Simulation summary

In3Au12Mn [P4/mmm, tetragonal] / DFT-r2SCAN / V/N: 18.1 Å³ per atom
AlMnCr2 [Immm, orthorhombic] / DFT-r2SCAN / heat of formation: -0.12 eV per atom
C30H40Br2O2S2 [P-1, triclinic] / r2SCAN+rVV10 / m_e* at 3° from b: 0.88 m0 / electron effective mass in a direction tilted 5 degrees from the a axis: 18 m0
TaEu2CeO6 [P2_1/c, monoclinic] / r2SCAN+U shifted to the HSE06 gap / 589 nm index of refraction with vibration direction approximately normal to (100): 2.58 / refractive index at 589 nm at 10° to the c axis: 2.67 / refractive index along the b axis at 589 nm: 2.69